Simulation summary

We ran DFT-r2SCAN on Zn2LaGe2 (No. 139) and found that its unscreened Drude plasma energy is 5.20 eV, its minimum unscreened plasma energy over polarizations is 4.15 eV, its lowest plasmon energy is 13.97 eV, its localized surface plasmon resonance quality factor −ε1/ε2 at 633 nm is 0.02, its total solar absorptance of an opaque surface is 42 % and its daylight transmittance of a 10 nm film is 21 %. When SnPdBa2 (No. 160) is calculated with r2SCAN+rVV10, the unscreened Drude plasma energy is 2.50 eV, the minimum unscreened plasma energy over polarizations is 1.58 eV, the lowest plasmon energy is 8.63 eV, the localized surface plasmon resonance quality factor −ε1/ε2 at 633 nm is 0.47, the total solar absorptance of an opaque surface is 51 % and the daylight transmittance of a 10 nm film is 56 %. We ran DFT-r2SCAN on GaIr2Mg2 (No. 127) and found that its unscreened Drude plasma energy is 4.10 eV, its minimum unscreened plasma energy over polarizations is 2.71 eV, its lowest plasmon energy is 14.35 eV, its interband absorption onset energy is 0.65 eV, its total solar absorptance of an opaque surface is 49 % and its daylight transmittance of a 10 nm film is 21 %. When InIrLi2 (No. 216) is calculated with DFT-r2SCAN, the unscreened Drude plasma energy is 6.14 eV, the lowest plasmon energy is 5.60 eV, the localized surface plasmon resonance quality factor −ε1/ε2 at 633 nm is 0.89, the total solar absorptance of an opaque surface is 31 %, the daylight transmittance of a 10 nm film is 32 % and the mean interband ε″ (800–2500 nm) is 30.